Calculated properties

At the PBE with spin-orbit coupling, by independent particles and with the shift to HSE06's gap, at 589 nm level, LiAuCl2 (No. 166) (gap: HSE06, wavelength: 589, thickness: 500) shows a refractive index at 589 nm, if that lies below the direct gap with spin-orbit coupling of 2.10 and a birefringence at 589 nm, if that lies below the direct gap with spin-orbit coupling of 0.168.